DFT results

Calculations on a magnesium dopant on a scandium site (4-fold site) in Al1 Ga1 O6 Sc2 in Cm (12.5% Mg-doped) with DFT (r2SCAN) yield a lattice constant a of 11.84 Å, a lattice constant b of 3.053 Å, a lattice constant c of 6.328 Å, a mean distance from the doped site to its 4 nearest neighbours of 1.954 Å and a change in volume per atom of -0.295 %.